DFT results

Re substituting for Si in 4H-SiC (#186) (4H polytype, charge +1, spin 1, on the quasi-cubic site of Si, about C3v symmetry, nucleus: C with 4 Si at 1.87 to 1.89 Å, 4.38 Å from the atom with the most spin, mean of 6 alike) was studied in HSE06, where its carbon-13 contact hyperfine coupling equals 1.29 MHz, its dipolar ¹³C hyperfine coupling constant T (A∥ = a_iso + 2T) equals 0.37 MHz, its Voronoi spin population of the atom equals 0.004 electrons and its p contribution to the site's PAW-sphere spin magnetisation equals 0.002 electrons.

Within r²SCAN on HSE06 geometries, a S substitutional adjacent to a Mg substitutional in diamond (C) (charge -1, spin 1/2, about Cs symmetry, nucleus: C with 4 C at 1.54 to 1.55 Å, 3.07 Å from the atom with the most spin) (remark: this charge is never the stable one; probably depends on the cell's size; in a test radical the isotropic part was over 25% off the all-electron value) is found to have a carbon-13 contact hyperfine coupling of 34.1 MHz and a dipolar ¹³C hyperfine coupling constant T (A∥ = a_iso + 2T) of 0.95 MHz.